First-principles data

| formula | case | method | remark | ground-state q_Bader(Ru) [e] | QTAIM charge of Ru in the presence of the core hole, including the hole's charge [e] |
|---|---|---|---|---|---|
| bare Ru(0001) | surface Ru atom (bonded to 9 Ru, and to N of the adsorbate; 0.1 Å above the adsorbate-free surface's top heavy atom) beside reacted SiH2(NEt2)2 (split into C8H20N2Si (on Ru) and 2 × H (on Ru)), coverage 0.63 per nm² | r2SCAN on r2SCAN+rVV10 geometries | other products may be lower | 0.11 | -0.18 |